Calculated properties

## ThK2H6 (P-62m), element: H, temperature: 600, vacancies: 2
PET-MAD, by classical dynamics results
remark: an upper limit
base-10 logarithm of the hydrogen tracer diffusivity D* (or its upper bound) at 600 K and 2% vacancies on the H sublattice, by MD using a universal MLIP: -6.79 cm²/s
log₁₀ σ_H (ionic, 600 K, 2% of H sites vacant, universal-potential MD, value or upper limit): -1.74 S/cm

## NaLi$_{2}$LaH$_{6}$ (Fm$\bar{3}$m, cubic), element: H, temperature: 600, vacancies: 2
PET-OMat, by classical dynamics results
base-10 logarithm of the hydrogen tracer diffusivity D* (or its upper bound) at 600 K and 2% vacancies on the H sublattice, by MD using a universal MLIP: -6.05 cm²/s
log₁₀ σ_H (ionic, 600 K, 2% of H sites vacant, universal-potential MD, value or upper limit): -0.73 S/cm
E$_{a}$ for H diffusion (2% H-site vacancies, uMLIP-MD): 0.30 eV